Calculated properties

Calculations on Au5Sb (P4/mmm, #123) with r²SCAN yield an Au-5d N(EF) per eV per Au atom of 0.072, a Sb-5s N(EF) per eV per Sb atom of 0.035 and a Sb-5p N(EF) per eV per Sb atom of 0.41.